Computed values

## Ga2ScAlO6 (P1)
DFT (PBEsol) results
V/N: 10.8 Å³ per atom

## InAl2GaO6 (R3)
DFT (LDA) results
E_form: -2.75 eV per atom

## CaSr3 (Pm-3m)
DFT (PBE) results
E_form: 0.01 eV per atom

## Al3Bi2InSb2 (No. 42)
optB88-vdW results
V/N: 29.7 Å³ per atom

## AuCuSb2, film, in (10-10) orientation,, thickness ≈ 11 Å, Ag substituted for the outermost Sb
DFT (PBE) results
remark: doubtful
electronic DOS in a window of about ±0.2 eV centered on the Fermi energy: 0.361 states/eV per atom

## AlAsGaSb(11-20) surface (No. 160), slab thickness = 4.1 Å
DFT (LDA) results
IP: 5.36 eV

## As2AuBa2Pt(11-20) surface (No. 187), slab thickness = 6.6 Å
PET-MAD-S 1.6 (machine-learned potential) results
γ_surf: 0.69 J m-2

## As4CdMgSi2 (No. 82)
DFT (r2SCAN) results
V/N: 23.7 Å³ per atom

## PtSSe3Sn (No. 6), isolated sheet, thickness of 2 layers
DFT (PBEsol) results
remark: doubtful
IP: 5.26 eV

## Al6TaTi (No. 65), neutral Ti monovacancy, 32-site supercell
DFT (PBEsol) results
electronic DOS in a window of about ±0.4 eV centered on the Fermi energy: 0.300 states/eV per atom

## HfTiO4 (P2/c), (001) surface, 5.0 Å film
DFT (PBEsol) results
calculated minimum direct band gap: 2.823 eV

## ordered Hf0.75Ti0.25C(110) surface (No. 123), slab thickness = 4.5 Å
DFT (PBEsol) results
remark: doubtful
electronic DOS in a window of about ±0.2 eV centered on the Fermi energy: 0.107 states/eV per atom

## calcium hydride chloride(11-20) surface (No. 194), slab thickness = 5.8 Å
PW91 results
IP: 4.33 eV

## CoCuPt2 (No. 47), Pd incorporated on the Pt sublattice, dopant: Pd, 25%
DFT (r2SCAN) results
electronic DOS in a window of about ±0.4 eV centered on the Fermi energy: 0.598 states/eV per atom
degree of spin polarisation around E_F: -41.62 %
net spin magnetic moment per cell: 5.296 μB
maximum local spin moment: 2.186 μB

## Sn5GeC6 (P31m)
DFT (LDA) results
E_form: 0.71 eV per atom

## MnO4V(100) surface (No. 65), slab thickness = 9.4 Å
RPBE results
γ_surf: 0.55 J m-2

## IrNiSi2 (Pmc21)
MACE-MPA-0 (machine-learned potential) results
E_form: -0.59 eV per atom

## MoReS2Se2 (No. 8), isolated sheet, number of layers: 1
PBE+D3(BJ) results
calculated band gap: 0.00 eV

## vanadium monoselenide(11-20) surface (No. 194), slab thickness = 5.5 Å
HSE03 results
remark: not the ground state
calculated band gap: 0.00 eV

## ZnCl2 (Pna21), (100) surface, 6.4 Å film
PBE0@PBE results
calculated band gap: 6.70 eV

## AlBr2N2Nb (No. 6), isolated sheet, number of layers: 1
PBE+D3(BJ) results
cleavage energy: 0.36 J m-2

## AsCuMg(001) surface (No. 129), slab thickness = 6.2 Å
DFT (PBEsol) results
electron work function: 3.36 eV

## Sb2SeTe2 (No. 160), isolated sheet, thickness of 2 layers
PBEsol+D3(BJ) results
remark: doubtful
CBM depth below vacuum: 4.19 eV

## InN3Sc2(010) surface (No. 71), slab thickness = 6.8 Å
DFT (PBEsol) results
γ_surf: 1.12 J m-2

## ordered Cd0.5Zn0.5O (No. 166), Cl incorporated on the O sublattice, dopant: Cl, 25%
DFT (PBEsol) results
electronic DOS in a window of about ±0.4 eV centered on the Fermi energy: 0.089 states/eV per atom

## NiPtV (No. 44)
PET-OMat-S (machine-learned potential) results
E_form: -0.43 eV per atom

## AgCaNiP2(100) surface (No. 119), slab thickness = 4.0 Å
DFT (PBE) results
electron work function: 2.99 eV

## CdLi(111) surface (No. 227), slab thickness = 11.2 Å
DFT (LDA) results
avg. NN distance r_NN: 2.737 Å
vertical distance between the film's topmost and bottommost nuclei: 10.08 Å
minimum nearest-neighbour distance: 2.634 Å

## WSSe (P-3m1), sheet, 4 layers
HSE06@PBE results
CBM depth below vacuum: 3.31 eV

## ordered Sn0.2Si0.3Ge0.5 (No. 8), Bi incorporated on the Sn sublattice (site 2 of 2), 1/6 substitution
DFT (r2SCAN) results
remark: doubtful: it includes the strain energy of another functional's geometry
ΔE_sub: 1.08 eV

## MoNbS4 (No. 8), isolated sheet, thickness of 3 layers
r2SCAN+rVV10 results
electron work function: 6.25 eV

## Al4AuCu(100) surface (No. 97), slab thickness = 6.1 Å
DFT (PBEsol) results
electronic DOS in a window of about ±0.2 eV centered on the Fermi energy: 0.463 states/eV per atom